First-principles data

According to DD-PBE0, a N<sub>2</sub>_i molecule in a-In-Ga-Zn-O at an In:Ga:Zn atomic ratio of 2:1:1 (E<sub>C</sub> − E<sub>F</sub> = 0 eV, reference: N<sub>2</sub>(g)) (remark: a learned potential made the glass; not checked against measurements; without dispersion) has a standard deviation over sites beside voids of the formation energy (charge 0) of 0.67 eV. According to PBE0-D3(BJ)//ωB97X-D3(BJ), the gas-phase dissociative ionization e⁻ + GaCl(OEt) → Ga(OEt)⁺ + Cl + 2 e⁻ (remark: not checked against measurements) has a thermochemical threshold energy at 0 K of 10.95 eV. According to PBE0-D3(BJ)//ωB97X-D3(BJ), the gas-phase dissociation IrMeCl → IrCl + CH3 (remark: not checked against measurements; a ground state's spin is unsure) has a bond dissociation energy at 0 K of 2.69 eV. According to LAK on r²SCAN geometries, a Zn atom (bonded to 4 O; 3.87 Å from the defect) at an O vacancy (charge 0; the missing O was bonded to 1 In, 2 Ga and 1 Zn; nearest metals In at 1.2 Å, Ga at 1.7 Å, Ga at 2.3 Å, Zn at 2.6 Å and In at 3.6 Å) in a-InGaZnO<sub>4</sub> (cooling rate 270 K/ps) (remark: such values missed their lab check; a learned potential made the glass) has a quadrupole coupling C_Q of ⁶⁷Zn of 30.7 MHz. According to HISS, V_O near the interfaces of a HfO<sub>2</sub>/SiO<sub>2</sub> bilayer on Si(110) (1.2 Å into the amorphous SiO2 from interface 1, the upper (110) face of Si against SiO2, total charge 0, reaction: Si-Si + H2 → Si-H + H-Si) (remark: one path at one site in one model; not checked against measurements) has an energy of the initial state relative to the neutral site alone and H2 in the gas of 0.50 eV, an energy of the transition state relative to the neutral site alone and H2 in the gas of 1.95 eV and an energy of the final state relative to the neutral site alone and H2 in the gas of -1.00 eV. According to transition-state theory on rev-vdW-DF2//r²SCAN+rVV10, the reaction H* + H* → H2(g) (recombinative desorption) at the two atoms of one dimer (Ge-H and Ge-H) on H-covered Ge(001)-2×1, strained by −3.0% in its plane (A = 2.41 nm² per surface cell) (remark: r2SCAN+rVV10 missed its lab check on barriers) has a log10 of the rate constant of crossing the barrier in s⁻¹ (300 °C) of -2.5, a log10 of the rate constant of crossing the barrier in s⁻¹ (400 °C) of -0.1 and a log10 of the rate constant of crossing the barrier in s⁻¹ (500 °C) of 1.7. At the r²SCAN+rVV10 level, rutile-type TiO<sub>2</sub> with 1 Er on the Ti sublattice and 1 F on the O sublattice per 8-formula-unit cell (lowest-energy configuration found, relaxed to zero stress, space group Cm, parent rutile axes with a ≤ b) (remark: not checked against measurements; the cell is polar, so this may be a frozen ferroelectric's response; undoped rutile TiO2 comes out much too soft; includes local shifts around the defects) shows an ionic polarization from formal charges of 1.1 μC/cm². According to ωB97X-D3(BJ), gaseous Zr(MeCp)2Me(OMe)⁺ (doublet, cation of: methoxo(methyl)bis(methylcyclopentadienyl)zirconium) has a MeCp-Zr-O angle of 110 degrees. At the r²SCAN+rVV10 level, the reaction GeH2(g) + Cl* → GeH2Cl* (insertion in a surface bond) at a surface Si atom that is rebonded to a step on Cl-terminated Si(001)-(2×1) stepped surface whose SB step edges are rebonded (A = 4.73 nm² per surface cell) (remark: not checked against measurements) shows an activation barrier (from the adsorbed state) of 1.20 eV, a transition-state energy (relative to the separated reactants) of -0.11 eV and a reverse barrier of 1.91 eV. At the rev-vdW-DF2 level, PhEt adsorbed on Mo(110) (PhEt: ethylbenzene) (remark: this method missed its lab check) shows an adsorption energy (negative if bound) of -2.65 eV and a formation energy (against CH4(g) and H2(g)) of 4.85 eV. According to r²SCAN+rVV10//rev-vdW-DF2, breakdown of CCO already adsorbed on cobalt (0001) into CO* and adsorbed C (remark: the same calculation in rev-vdW-DF2 missed its lab check) has an activation barrier from the adsorbed reactant of 1.04 eV. According to ωB97M-V//ωB97X-D3(BJ), gaseous WCl4Br⁻ (triplet, anion of: bromotetrachlorotungsten) (remark: the singlet is spin-contaminated, so the true gap is probably about twice this) has an electronic energy of the singlet relative to the triplet of 0.34 eV. At the r²SCAN+rVV10 level, a full inhibitor layer of hexanethiol (bound by HexSH → C6H13S* + ½ H2) on clean Cu(111) (1.48 nm² supercell, coverage of 6.1 molecules/nm²) shows a work function of 2.95 eV. According to ωB97X-D3(BJ), the gas-phase ligand exchange IrF6 + AlCl3 → IrClF5 + AlCl2F has a Ir-F distance (reacting bond in the first reactant) of 1.83 Å, a Ir-F Mayer bond order (reacting bond in the first reactant) of 0.96, a Hirshfeld charge on the Ir in the first reactant of 0.87 e, a Al-Cl distance (reacting bond in the second reactant) of 2.07 Å, a Al-Cl Mayer bond order (reacting bond in the second reactant) of 1.27 and a Hirshfeld charge on the Al in the second reactant of 0.54 e. At the harmonic transition-state theory on RPBE//rev-vdW-DF2 level, the reaction CH3NH2* → CH3NH* + H* on Al-terminated Al3Ta(110) (remark: a lower minimum than the products' lies just after the saddle) shows a log10 of the backward rate constant in s⁻¹ (300 °C, per site at unit coverages) of 2.5. According to HSE06 on r²SCAN geometries, an In atom (bonded to 5 O; 3.76 Å from the defect) at an O vacancy (charge +2; the missing O was bonded to 4 In; nearest metals In at 2.1 Å, In at 2.3 Å, In at 2.3 Å, In at 2.6 Å and Zn at 3.0 Å) in amorphous In-Zn oxide (In:Zn = 1:1) (remark: such values missed their lab check, which had only other elements; a learned potential made the glass) has a quadrupole coupling C_Q of ¹¹⁵In of -205 MHz. At the r²SCAN ΔSCF on r²SCAN+rVV10 geometries level, a surface O atom (bonded to H and 2 Al, and to Si of the adsorbate; donating 2 H bonds to O; 0.1 Å above the adsorbate-free surface's top heavy atom) beside intact adsorbed SiF2 on hydroxylated α-Al<sub>2</sub>O<sub>3</sub>(0001) surface with 15.3 bridging OH groups per nm² (surface coverage 0.73 nm⁻²) (remark: its lab check passed, but had no case like this) shows a core-level O 1s binding energy (from the vacuum level of the adsorbate-free surface, calibrated to one measured line) of 536.73 eV, a core-level O 1s binding-energy shift (relative to the substrate's own line) of 2.49 eV, an initial-state part of the O 1s shift (relative to the substrate's own line) of 2.09 eV and a final-state (screening) part of the O 1s shift (relative to the substrate's own line) of 0.40 eV. According to r²SCAN+rVV10, a short-circuited metal-ferroelectric-metal capacitor of P4mm BaTiO<sub>3</sub>(001) with SrO-terminated SrRuO<sub>3</sub>(001) as the metal (17-cation-layer film, TiO<sub>2</sub> termination, biaxial epitaxial strain of -0.6%, SrRuO<sub>3</sub> (cubic perovskite) strained to the film lattice, abrupt monodomain model) (remark: not checked against measurements; sensitive to spin) has an out-of-plane electric field in the film (negative if it opposes the polarization) of -2.8 MV/cm. According to rev-vdW-DF2, CH<sub>3</sub>CCH/HfN(100) with mixed Hf/N termination (remark: the program warned about an electronic state) has a zero-point energy change on adsorption of 0.02 eV, a net Bader charge on the adsorbate of -1.13 e, a work function change on adsorption (one adsorbate per 1.03 nm²) of 0.65 eV and a highest harmonic wavenumber of the adsorbate of 2932 cm-1. At the B3LYP-D4/C-PCM level, the aqueous cleavage of the B-O bond of B(OH)2-OH by H2O2 (keeping its O-O bond) (plus 3 explicit H2O, etchant conc. 1 M, proceeding associatively) (remark: this method missed its lab check) shows a Gibbs energy rise at 25 °C (between the two points that set ωB97M-V's barrier) of 56.9 kJ/mol. According to LC-ωPBE-D3(BJ)/SMD//B3LYP-D4, the aqueous oxidation of the Si-H bond of Si-H on the dimer of a nine-atom cage cut from Si(100) and capped with H (a cluster model of silicon) by H2O2 (3 additional explicit water molecules, 1 M etchant, single-step oxidation, alternative to the lowest pathway found) (remark: this method missed its lab check) has a Gibbs energy barrier at 25 °C (largest rise from the reactants or any minimum reached first) of 199.5 kJ/mol. At the vdW-DF2 level, Zr(NMe2)4 adsorbed on bare TiN(100) (adsorbed as the whole molecule, 0.86 per square nanometre) (remark: the same calculation in r2SCAN+rVV10 missed its lab check) shows an adsorption energy (negative if bound) of -2.00 eV. According to detailed balance with unit sticking on r²SCAN+rVV10//rev-vdW-DF2, Si-terminated IrSi(011) slab (axes b < a < c) carrying adsorbed SiCl<sub>3</sub>F (remark: the same calculation in rev-vdW-DF2 missed its lab check on binding energies) has a log10 of the desorption rate constant in s⁻¹ (200 °C) of 11.3, a log10 of the desorption rate constant in s⁻¹ (300 °C) of 12.0 and a log10 of the desorption rate constant in s⁻¹ (400 °C) of 12.5. At the rev-vdW-DF2 level, NH overlayer on RuAl(110) with both Al and Ru exposed (in-plane cell area 1.01 nm²) (remark: the surface itself rearranges) shows a work function (13.8 per nm²) of 2.90 eV, a mean Bader charge per adsorbate (13.8 per nm²) of -1.09 e, a work function (15.8 per nm²) of 3.62 eV and a mean Bader charge per adsorbate (15.8 per nm²) of -1.17 e. At the rev-vdW-DF2 level, Cu in place of one Si atom in the top plane of the Si-terminated hexagonal MoSi2(10-11) surface shows a height of Cu above the clean surface's top atoms of 0.12 Å, a displacement of Cu from the lattice site of 0.39 Å, a distance from Cu to the nearest Si of 2.36 Å, a distance from Cu to the nearest Mo of 2.62 Å, a Bader charge of Cu of -0.06 e and a largest displacement of a host atom of 0.22 Å. According to PBEsol + Boltzmann transport with a constant mean free path, Li<sub>2</sub>AgIn (F-43m) (r2SCAN-relaxed structure) (remark: the same calculation in r2SCAN missed its lab check) has an ordinary weak-field Hall coefficient at 295 K (negative if electron-like) of 0.659 ×10⁻¹⁰ m³/C. At the rev-vdW-DF2 level, the reaction CH2CH* + O* → C2H2* + OH* on Ir(111) shows a C-H distance in the transition state (breaking bond) of 1.30 Å, a H-O distance in the transition state (forming bond) of 1.33 Å, a magnitude of the transition state's imaginary frequency (rigid slab) of 1220 cm-1, a net Bader charge on the adsorbate in the transition state of -0.76 e and a zero-point correction to the forward barrier of -0.15 eV. At the ωB97X-D3(BJ) level, gaseous [(GaF3)2]⁻ (doublet, rearranged, anion of: gallium trifluoride dimer) shows a Ga-Ga distance of 3.547 Å and a shortest Ga-F distance of 1.769 Å. According to ωB97M-V//r²SCAN+rVV10, CO2 adsorbed on bare bixbyite In2O3(111) (coverage 0.56 per nm², intact) has an adsorption energy (negative if bound) of -0.90 eV. At the ωB97M-V/SMD//B3LYP-D4 with 12 explicit outer waters level, the loss of H⁺ from [Co(NH<sub>3</sub>)(H<sub>2</sub>O)<sub>5</sub>]²⁺ to form [Co(NH<sub>3</sub>)(OH)(H<sub>2</sub>O)<sub>4</sub>]⁺ in aqueous solution (remark: this method missed its lab check; the method's mean absolute error on like measurements is 1.6 log units; a structure keeps a stray imaginary mode) shows a pKa at 25 °C of 8.5 and a standard Gibbs energy of reaction at 25 °C of 48.8 kJ/mol. According to ωB97M-V//ωB97X-D3(BJ), gaseous HfH2F⁺ (cation of: fluorodihydridohafnium) has a ground-state spin multiplicity of 1. According to PBE0-D3(BJ)//ωB97X-D3(BJ), the gas-phase DEA reaction MoF<sub>2</sub>Cl<sub>4</sub> + e⁻ → MoFCl<sub>4</sub> + F⁻ (remark: not checked against measurements) has a thermochemical threshold energy at 0 K of -0.41 eV.